| formula | theory | remark | result |
|---|---|---|---|
| C2 Ni5Ge3(100) on Fm-3m ErAs(100) | r²SCAN+rVV10 | - | separation work 1.96 J m-2; minimum interfacial distance 2.25 angstrom; contact potential difference V_CPD 0.75 eV |
| WS2(0001) contacted by hexagonal La(0001) | r²SCAN+rVV10 with HSE06 band edges | this method failed a lab check: a barrier's change between two metals on one substrate | Schottky barrier to the conduction band 0.49 eV; Schottky barrier to the valence band 1.01 eV |
| Ti(0001) grown on cubic HfO2(110) | r²SCAN+rVV10 | - | minimum interfacial distance 1.94 angstrom; interface dipole barrier 2.82 eV |
| Sr3SiO(010) contacted by Hf2S(0001) | r²SCAN+rVV10 with HSE06 band edges | this method failed a lab check: a barrier's change between two metals on one substrate | Schottky barrier to the conduction band 0.80 eV; Schottky barrier to the valence band -0.12 eV |